Simulation summary

crystal & space group & theory & result \\
\hline
SnZnSr$_2$S$_5$ & Cmc2$_1$ & r2SCAN meta-GGA & mean Bader basin volume (Sr) 18.8 Å³; mean Bader basin volume (Zn) 13.1 Å³; mean Bader basin volume (Sn) 15.1 Å³; mean Bader basin volume (S) 28.8 Å³ \\
PaRb$_8$O$_6$ & R-3 & r2SCAN+rVV10 & nearest neighbours (Pa–O) 2.23 Å; nearest neighbours (Rb–O) 2.64 Å \\
RhMg$_5$ & C2/m & r2SCAN meta-GGA & states at the Fermi level 0.32 per eV per atom \\
ScSb & Pm-3m & r2SCAN meta-GGA & interband ε2 (3 eV) 16; interband ε2 (5 eV) 11 \\
GdB$_2$C$_2$ & P4/mbm & r2SCAN meta-GGA & mean Bader charge (Gd) 1.74 e; mean Bader charge (B) 1.73 e; mean Bader charge (C) -2.60 e \\
Mn$_4$YCa$_3$O$_{12}$ & Pm & r2SCAN+U & bulk modulus 186 GPa \\
SrHCl3 & P21/c & r2SCAN meta-GGA & mean Bader basin volume (Sr) 18.8 Å³; mean Bader basin volume (H) 3.1 Å³; mean Bader basin volume (Cl) 31.6 Å³ \\
AlGaAu$_2$Eu & P4/nmm & r2SCAN meta-GGA & states at Fermi level with spin-orbit coupling 0.89 per eV per atom \\
C7H6Cu2I2N2 & P21/c & r2SCAN+rVV10 & formation energy -0.07 eV/atom \\
RhNiBiO$_6$ & P4$_2$nm & r2SCAN+U & distance to the next valence band of its spin 0.00 eV \\
Ga2O3 & P63/mmc & r2SCAN meta-GGA & electron density of states mass 0.25 m_e; effective density of conduction states at 300 K 3.1e+18 per cm³; distance to the next conduction band 1.69 eV; hole mass 1.3 m_e; hole density of states mass 1.8 m_e; effective density of valence states at 300 K 6.1e+19 per cm³ \\
La$_6$Ge$_2$PTe$_3$ & C2/m & r2SCAN+rVV10 & mean Bader charge (La) 1.59 e; mean Bader charge (Ge) -1.88 e; mean Bader charge (P) -1.82 e; mean Bader charge (Te) -1.32 e \\
GaRuCoY$_2$ & Imm2 & r2SCAN meta-GGA & elastic constant (C11) 148 GPa; elastic constant (C12) 53.5 GPa; elastic constant (C13) 108 GPa; elastic constant (C22) 121 GPa; elastic constant (C23) 74.0 GPa; elastic constant (C33) 158 GPa \\
F$_8$Sn$_2$U & No. 12 & r2SCAN+rVV10 shifted to the HSE06 gap & refractive index at 589 nm (at 4° from c) 1.75; refractive index at 589 nm (along b) 1.77; refractive index at 589 nm (nearly perpendicular to the bc plane) 1.78 \\
NiMgKAtO$_6$ & P312 & r2SCAN+U & sizes of spin moments (with spin-orbit coupling, Ni) 1.70 μB \\
PtFe$_8$Nb$_3$ & P3m1 & r2SCAN meta-GGA & bulk modulus 169 GPa \\
VScTe$_2$O$_8$ & P2$_1$/c & r2SCAN+rVV10 shifted to the HSE06 gap & refractive index at long wavelengths 2.13; electronic permittivity 4.54; refractive index at 589 nm 2.20; birefringence at long wavelengths 0.115; birefringence at 589 nm 0.129; Abbe number 23 \\
In$_2$Zn$_4$Sr$_3$ & C2/m & r2SCAN meta-GGA & interband ε2 (3 eV) 7.3; interband ε2 (5 eV) 3.9 \\
Mg$_6$La$_2$Si$_3$ & P-62m & r2SCAN meta-GGA & resistivity times mean free path along worst axis 110 ×10⁻¹⁶ Ω m² \\
CuTiBaAs$_2$ & I-4m2 & r2SCAN meta-GGA & electrons per atom (filled shells, Ba 5p) 6.0; band centre from the Fermi level (filled shells, Ba 5p) -14.59 eV; electrons per atom (filled shells, Ti 3d) 3.0; band centre from the Fermi level (filled shells, Ti 3d) -2.35 eV; electrons per atom (filled shells, Cu 3d) 9.7; band centre from the Fermi level (filled shells, Cu 3d) -3.58 eV \\
AuTi$_6$Sb$_2$ & P-62m & r2SCAN meta-GGA & colour CIELAB (L*) 77; colour CIELAB (a*) 4; colour CIELAB (b*) 0.00; colour CIELAB (C*) 4 \\
Mo$_3$V$_2$Nb$_4$ & P-3m1 & r2SCAN meta-GGA & magnetisation 0.15 T; spin polarisation at Fermi level -34 % \\
Ti6TaMo2 & C2/m & r2SCAN meta-GGA & plasma frequency 3.60 eV; rms Fermi velocity 2.70 ×10⁵ m/s; resistivity times mean free path 11.0 ×10⁻¹⁶ Ω m²; lowest plasma frequency 2.57 eV; highest plasma frequency 4.70 eV; resistivity times mean free path along best axis 6.57 ×10⁻¹⁶ Ω m² \\
YPt2Ge2 & C2/m & r2SCAN meta-GGA & electrons per atom (filled shells, Ge 4p) 2.9; band centre from the Fermi level (filled shells, Ge 4p) -4.19 eV \\
Pd$_3$Sr$_2$O$_8$ & C2/m & r2SCAN meta-GGA & electron effective mass 2.30 m_e \\
Mn3FeRh12 & P4/mmm & r2SCAN meta-GGA & volume 13.7 Å³/atom \\
VNbAs$_2$ & Pnma & r2SCAN meta-GGA & mean spins with what they induce (V) 1.35 μB \\
CuSbTe$_2$ (copper antimony ditelluride) & R-3m & r2SCAN+rVV10 & nearest neighbours (Cu–Te) 2.80 Å; nearest neighbours (Sb–Te) 3.07 Å \\
BaCa2Au & Immm & r2SCAN meta-GGA & mean Bader basin volume (Ba) 35.2 Å³; mean Bader basin volume (Ca) 31.0 Å³; mean Bader basin volume (Au) 51.5 Å³ \\
Sc$_2$BaF$_8$ & C2/m & r2SCAN shifted to the HSE06 gap & onset of direct absorption at 1 per μm 8.23 eV; calculated onset above band gap 0.20 eV; onset of direct absorption at 10 per μm 8.69 eV; direct absorption at 589 nm 0.00 per μm; efficiency of an ideal solar cell 0.5 μm thick by direct absorption 0.0 % \\
VCr$_3$Na$_3$O$_8$ & C2 & r2SCAN+U shifted to the HSE06 gap & onset of direct absorption at 1 per μm 3.46 eV; calculated onset above band gap 0.61 eV; onset of direct absorption at 10 per μm 4.85 eV; direct absorption at 589 nm 0.00 per μm; efficiency of an ideal solar cell 0.5 μm thick by direct absorption 1.8 % \\
RhTi$_3$C & Imma & r2SCAN meta-GGA & reflectance (450 nm) 47 %; reflectance (550 nm) 46 %; reflectance (633 nm) 49 %; reflectance (650 nm) 49 % \\